transition state of the gas-phase protolysis TaH2Cp2I + HI → TaHCp2I2 + H2, reaction path with 2S+1 = 1; ωB97X-D3(BJ); Ta-H distance (breaking bond) 2.82 angstrom; Mayer bond order for the Ta-H bond being cleaved 0.11; H-I distance (breaking bond) 2.70 angstrom; Mayer bond order for the H-I bond being cleaved 0.07; bond-forming Ta···I distance 4.50 angstrom; Ta–I Mayer bond order (forming bond) 0.07
exchange reaction TaHCl₄(g) + SiH₄(g) → TaH₂Cl₃(g) + SiH₃Cl(g); ωB97X-D3(BJ); newly formed Ta–H bond distance in product 1 1.74 angstrom; Mayer bond order of the first product's new tantalum–hydrogen bond 0.98; Hirshfeld charge of Ta in the first product 0.57 e; length of the new silicon–chlorine bond in the second reaction product 2.05 angstrom; second-product Mayer bond order for the newly created Si–Cl bond 1.13; partial atomic charge of silicon in the second product (Hirshfeld method) 0.34 e